Simulation summary

Crystal & Symmetry & System & Functional & Result \\
\hline
As$_2$SiWO$_8$ & Pm & - & rev-vdW-DF2 & mean distance from the As site to its 4 nearest neighbours 1.954 Å \\
SnGeBi2Te5 & Cm & +1.2% uniaxial strain along [100] & PBEsol & energy relative to the unstrained cell 0.712 meV/atom; uniaxial stress, positive in tension 0.616 GPa \\